Li2Te (#129), carriers: electrons, per-atom: 0.1 by r²SCAN → superconducting temperature with 0.1 electrons per atom in r2SCAN 19.3 K, superconducting temperature by anisotropic theory with 0.1 electrons per atom in r2SCAN 19.3 K, electron-phonon coupling λ with 0.1 electrons per atom in r2SCAN 1.83, logarithmic mean energy of the phonons that couple with 0.1 electrons per atom in r2SCAN 10.4 meV
Cu3TaTe4 (#215), carriers: electrons, per-atom: 0.1 by r²SCAN → superconducting temperature with 0.1 electrons per atom in r2SCAN 0.4 K, superconducting temperature by anisotropic theory with 0.1 electrons per atom in r2SCAN 0.4 K, electron-phonon coupling λ with 0.1 electrons per atom in r2SCAN 0.40, logarithmic mean energy of the phonons that couple with 0.1 electrons per atom in r2SCAN 9.3 meV
CaCdSe2 (#166), carriers: electrons, per-atom: 0.1 by r²SCAN → superconducting temperature with 0.1 electrons per atom in r2SCAN 0.5 K, superconducting temperature by anisotropic theory with 0.1 electrons per atom in r2SCAN 0.6 K, electron-phonon coupling λ with 0.1 electrons per atom in r2SCAN 0.40, logarithmic mean energy of the phonons that couple with 0.1 electrons per atom in r2SCAN 10.2 meV
Ge2Si (#138), carriers: electrons, per-atom: 0.1 by r²SCAN → superconducting temperature with 0.1 electrons per atom in r2SCAN 4.2 K, superconducting temperature by anisotropic theory with 0.1 electrons per atom in r2SCAN 4.3 K, electron-phonon coupling λ with 0.1 electrons per atom in r2SCAN 0.70, logarithmic mean energy of the phonons that couple with 0.1 electrons per atom in r2SCAN 12.1 meV
Ca2H2Te (#139), carriers: electrons, per-atom: 0.1 by r²SCAN → superconducting temperature with 0.1 electrons per atom in r2SCAN 0.0 K, superconducting temperature by anisotropic theory with 0.1 electrons per atom in r2SCAN 0.0 K, electron-phonon coupling λ with 0.1 electrons per atom in r2SCAN 0.22, logarithmic mean energy of the phonons that couple with 0.1 electrons per atom in r2SCAN 20.0 meV